## Cs2KRbTeSe5 (space group Cm)
DFT-HSE06 results
alloy formation enthalpy from the Cm parent compounds Cs2KRbTe6 and Cs2KRbSe6: -23.42 meV atom⁻¹